First-principles data

Compound, Space group, Case, Functional, Remark, Result
oxygen interstitial (O_i) in a-InGaZnO4 quenched at a rate of 270 K/ps, -, "at a site where it rests at charge 0 as a peroxide ion, with O bonded to Zn at 2.00 Å, In at 2.09 Å, and O bonded to In at 2.12 Å, Zn at 2.27 Å, Zn at 2.32 Å, Fermi level at the conduction band minimum, against ½O2", HSE06, "a learned potential made the glass; not checked against measurements, and a related check on crystals missed; one site in one model; includes a lasting rearrangement of the glass", formation energy (charge -2) -1.41 eV
OH-terminated α-cristobalite SiO2(101) bearing 4.9 single Si–OH groups per square nanometer, -, "N atom (in C2H7AlN; bonded to 2 H and Al; accepting an H bond from O) of the adsorbed product of the step O-AlEt2* + NH3 → O-AlEt(NH2)* + C2H6 (earlier: AlEt3 monomer binds at O-H and loses Et as C2H6), coverage 0.61 per nm²", r²SCAN on r²SCAN+rVV10 geometries, the product may have lower forms, "Bader charge of N (ground state) -1.57 e; Bader charge of N (with the core hole, counting its charge) -1.36 e; adsorbate's gain of Bader electrons with the core hole (which overstates the charge transfer) 0.14"
monoclinic HfO2, P21/c, "interstitial Ti, net spin 1 μB at charge -1 and 0 μB at charge -2", DD-r²SCAN, such values missed their lab check, "relaxation energy (charge -1, from the geometry of charge -2) 0.74 eV; Huang Rhys factor (charge -1, from the geometry of charge -2) 22; effective phonon energy (charge -1, along the -1/-2 configuration coordinate) 24 meV; relaxation energy (charge -2, from the geometry of charge -1) 0.69 eV; Huang Rhys factor (charge -2, from the geometry of charge -1) 21; effective phonon energy (charge -2, along the -1/-2 configuration coordinate) 23 meV"